As2BaCu4 (space group R-3m, rhombohedral), free carriers (electrons); r2SCAN + SOC (remark: The undoped crystal's own electrons and holes change the coefficient by 10 μV/K or more up to 10²¹ per cm³ at 300 K, up to 10²¹ at 600 K and up to 10²¹ at 900 K, and the second set's often at heavier doping and lower temperature too. Those values hang on the overlap, and on giving electrons and holes the same relaxation time. r2SCAN can close a real gap); peak thermoelectric power factor per relaxation time at 900 K: 2.2 ×10¹⁰ W/(m K² s)
berlinite (AlO4P), mobile holes (h⁺); HSE06 + SOC (remark: The holes are so heavy that they may hop rather than move in bands, which the calculation assumes); peak thermoelectric power factor per relaxation time at 300 K: 14 ×10¹⁰ W/(m K² s); peak thermoelectric power factor per relaxation time at 600 K: 16 ×10¹⁰ W/(m K² s); peak thermoelectric power factor per relaxation time at 900 K: 17 ×10¹⁰ W/(m K² s)
CsSb(PO4)2 (space group P-3), holes; r2SCAN + SOC; peak thermoelectric power factor per relaxation time at 900 K: 17 ×10¹⁰ W/(m K² s)
Bi2O6Sr (space group P-31m, trigonal), mobile holes (h⁺); HSE06 + SOC (remark: The holes are so heavy that they may hop rather than move in bands, which the calculation assumes); peak thermoelectric power factor per relaxation time at 300 K: 21 ×10¹⁰ W/(m K² s); peak thermoelectric power factor per relaxation time at 600 K: 24 ×10¹⁰ W/(m K² s); peak thermoelectric power factor per relaxation time at 900 K: 25 ×10¹⁰ W/(m K² s)